## SnLi$_{2}$N$_{2}$ (space group P-3m1), (10-11) surface, 5.1 Å thick layer
PBE results
surface energy: 0.71 J/m2